Calculated properties

According to rVV10, SnPt4S3Se7 (space group P3m1) has a density of states within about 0.4 eV of the Fermi energy of 0.233 states/eV per atom.
At the rVV10 level, Sn_{i} (q = 0) in Sn2GeS3Se3 (space group P3m1) (periodic cell with 36 atoms) shows a calculated HOMO-LUMO gap of 0.000 eV.
According to hybrid DFT (HSE06), the (110) face of Mg4Ag5Sn (space group P4/mmm) (film thickness 9.6 Å) (remark: doubtful: it includes the strain energy of another functional's geometry) has a surface energy γ of 0.69 J/m^2.
According to r²SCAN+rVV10, a two-dimensional (2D) nanosheet of MnSn2O2Cl2 has an ionization energy of 5.36 eV.
At the DFT (r2SCAN) level, Au_{Cu} (next to 2 Al, 8 Cu and 2 Ni) in NiCu6Al (space group P4/mmm) (1 out of 24) shows a density of states within about 0.4 eV of the Fermi energy of 0.366 states/eV per atom.
At the hybrid DFT (HSE06) level, the (100) face of Sr2In3 (space group Fdd2) (film thickness 11.3 Å) shows a density of states within about 0.2 eV of the Fermi energy of 0.519 states/eV per atom.
According to vdW-DF, the (010) surface of La2ZnPtO6 (space group P21/c) (8.6 Å film) has an electron affinity χ of 4.74 eV.
At the hybrid DFT (HSE06) level, the (001) surface of V5Se2S2 (space group C2/m) (19.3 Å film) shows a density of states within about 0.2 eV of the Fermi energy of 0.495 states/eV per atom.
At the DFT (LDA) level, the (100) face of SrPdNiSb2 (space group P4/nmm) (film thickness 6.8 Å) shows a density of states within about 0.2 eV of the Fermi energy of 0.811 states/eV per atom.
At the DFT-PBEsol level, SrMgPd4Sn2 (space group R-3m) shows a volume per atom of 19.6 A^3/atom.
According to DFT (r2SCAN), Ti2InN MAX phase has a density of states within about 0.4 eV of the Fermi energy of 0.509 states/eV per atom.
At the DFT (r2SCAN) level, N_{i} (q = 0) in TiNb3C3 (space group R3m) (28-atom host supercell, chemical potentials taken from the elemental phases) shows a ΔE_f of -3.07 eV.
According to PBEsol+D3(BJ), Hg_{B} (site 4 of 4) in B3Si (space group C2/m) (1 out of 48) (remark: doubtful: it includes the strain energy of another functional's geometry) has a substitution energy of 5.74 eV.
According to DFT (r2SCAN), Va_{Ge} (q = 0) in V6Ge2P (space group P31m) (27-atom host supercell, chemical potentials taken from the elemental phases) has a ΔE_f of 2.41 eV.
According to DFT (r2SCAN), Sn substituting for Sb in Al4As3Sb (space group I-42m) (1 in 4) (remark: doubtful) has a net spin magnetization integrated over the cell of 0.332 μ_B and a largest atomic spin magnetic moment of 0.093 μ_B.
At the PET-OMat-S (machine-learned potential) level, YIr2GaSi (space group P4/nmm) shows a lowest ω_opt(Γ) (< 0 if imaginary) of 53.34 1/cm.